Computed values

Ba2YZrO6 in C2/m, no. 12, Cl-for-O substitution (5-fold site), substitution level 1/18 by OFR2 → density of states within about 0.4 eV of the Fermi level 0.764 states/eV per atom
La2RuPt3P4 in P-4m2, no. 115, neutral interstitial P, supercell size: 30 atoms by OFR2 → density of states within about 0.4 eV of the Fermi level 0.369 states/eV per atom
SrNiSi in P4/nmm, no. 129, neutral vacancy on the Ni sublattice, supercell size: 24 atoms by DFT (PBEsol) → density of states within about 0.4 eV of the Fermi level 0.621 states/eV per atom
SrPt3Al2 in P6/mmm, no. 191, Si-for-Al substitution, 8.33% Si doping by DFT (PBEsol) → density of states within about 0.4 eV of the Fermi level 0.298 states/eV per atom
V2CSi in P63/mmc, neutral C-on-Si antisite, 32-atom cell by HSE06 hybrid DFT → density of states within about 0.4 eV of the Fermi level 0.345 states/eV per atom
α-pentatantalum trisilicide in I4/mcm, no. 140, Pb-for-Si substitution (9-fold site), 16.7% Pb doping by HSE06 hybrid DFT → density of states within about 0.4 eV of the Fermi level 0.317 states/eV per atom
Zr3V3C in Fd-3m, Si substituting for C, 1 in 4 by HSE06 hybrid DFT → density of states within about 0.4 eV of the Fermi level 0.918 states/eV per atom
Y5Ge3 in P63/mcm, no. 193, Cr-for-Ge substitution, substitution level 1/12 by r2SCAN meta-GGA → density of states within about 0.4 eV of the Fermi level 0.592 states/eV per atom, spin polarisation near the Fermi level -5.23 %, largest spin moment on one atom 3.960 μB